Simulation summary

Calculations on orthorhombic Al1 S5 Sn1 Sr2 [No. 36] with DFT-r2SCAN yield a nearest neighbours (Al–S) of 2.21 Å, a nearest neighbours (Sn–S) of 2.52 Å and a nearest neighbours (Sr–S) of 2.99 Å. Calculations on monoclinic Ga1 Pd2 Te1 [No. 14] with DFT-r2SCAN yield a formation energy of -0.5 eV per atom. Calculations on monoclinic Fe1 Ni1 Pd1 [No. 12] with DFT-r2SCAN yield a states at the Fermi level of 0.61 per eV per atom. With DFT-r2SCAN, we obtain for tetragonal Co1 Pt3 Sc2 Si4 [No. 115] an electrons per atom (filled shells, Sc 3d) of 1.8, a band centre from the Fermi level (filled shells, Sc 3d) of -2.23 eV, an electrons per atom (filled shells, Co 3d) of 8.0, a band centre from the Fermi level (filled shells, Co 3d) of -1.96 eV, an electrons per atom (filled shells, Pt 5d) of 8.9 and a band centre from the Fermi level (filled shells, Pt 5d) of -4.89 eV. With r²SCAN+U+rVV10 shifted to the HSE06 gap, we obtain for monoclinic Cl6 Cr1 Cu1 Tl1 [No. 5] a refractive index at long wavelengths of 1.98, an electronic permittivity of 3.90, a refractive index at 589 nm of 2.13, a birefringence at long wavelengths of 0.113, a birefringence at 589 nm of 0.213 and an onset of direct absorption at 1 per μm of 2.32 eV. With DFT-HSE06, we obtain for Cu2ZnSnS4 [P-42m] a computed least direct gap of 1.05 eV, a computed band gap with spin-orbit coupling of 0.98 eV and a computed least direct gap with spin-orbit coupling of 1.04 eV. Calculations on Sr2PtAgSn2 [Pmc21] with DFT-r2SCAN yield a unscreened plasma energy of free electrons of 3.27 eV, a least unscreened plasma energy over polarisations of 2.66 eV, a lowest plasmon of 11.51 eV, a sunlight absorbed by an opaque piece of 48 %, a daylight through a 10 nm film of 33 % and a width of hyperbolic range of 0.00 eV. With DFT-r2SCAN, we obtain for cubic La1 Mg1 Sr1 Zn1 [No. 216] an electrons per atom (filled shells, La 5d) of 3.0, a band centre from the Fermi level (filled shells, La 5d) of -1.23 eV, an electrons per atom (filled shells, La 4f) of 0.1, a band centre from the Fermi level (filled shells, La 4f) of -0.57 eV, an electrons per atom (filled shells, Zn 3d) of 10 and a band centre from the Fermi level (filled shells, Zn 3d) of -7.00 eV.